At the DFT (PBE) level, a sheet of AuCl (on the lattice of AuBr) shows a height between the outermost atoms of 3.651 Å.
According to DFT (PBEsol), a 2D sheet of H2CdO2 (strained -2% along both in-plane axes) has a height between the outermost atoms of 4.197 Å, a shortest distance from Cd to its first shell of neighbours of 2.287 Å and a longest distance from Cd to its first shell of neighbours of 2.287 Å.
At the DFT (PBEsol) level, a 2D sheet of carbon (-2% in-plane uniaxial strain perpendicular to the shortest lattice vector) shows a height between the outermost atoms of 0.000 Å.
At the DFT (PBE) level, a 2D sheet of CaH4ZnO4 shows a height between the outermost atoms of 4.124 Å, a lattice constant a of 3.432 Å, a lattice constant b of 5.912 Å and a mean distance from the Zn site to its 6 nearest neighbours of 2.185 Å.
According to DFT (PBEsol), a sheet of NbO2 (+1.6% uniaxial strain along a shortest lattice vector) has a height between the outermost atoms of 2.336 Å.
At the r2SCAN meta-GGA level, a sheet of H2FeO2 (+1% biaxial strain in its plane) shows a height between the outermost atoms of 3.938 Å, a shortest distance from Fe to its first shell of neighbours of 2.135 Å and a longest distance from Fe to its first shell of neighbours of 2.135 Å.